| Compound | System | Functional | Remark | q_Hf (IAO, ground state) [e] |
|---|---|---|---|---|
| bilayer of a-HfO2 on top of a-Al2O3 | Hf atom (bonded to 5 O at 1.96 to 2.09 Å; 1.0 Å into the amorphous HfO2 from the interface) in a stack | DFT-HSE06 | one small model of the interface | 1.63 |
| monoclinic HfO2(001)/amorphous SiO2 stack | Hf atom (bonded to 5 O at 2.02 to 2.44 Å and 1 Hf at 3.73 Å; 2.1 Å from the defect's centre; 1.5 Å into the monoclinic HfO2 from the interface) at an O vacancy (charge -2; 1.8 Å into the monoclinic HfO2 from the interface) in a stack | DFT-HSE06 | one small model of the interface | 1.13 |
| HfO2/SiO2 bilayer on (110) silicon | Hf atom (bonded to 5 O at 1.91 to 2.17 Å; 2.3 Å into the amorphous HfO2 from the SiO2/HfO2 interface nearest the channel's upper face) in a stack | DFT-HSE06 | one small model of the interface | 1.61 |
| bilayer of a-Hf0.5Zr0.5O2 on top of a-SiO2 | Hf atom (bonded to 6 O at 2.01 to 2.40 Å; 5.9 Å into the amorphous Hf0.5Zr0.5O2 from the interface) in a stack | DFT-HSE06 | one small model of the interface | 1.56 |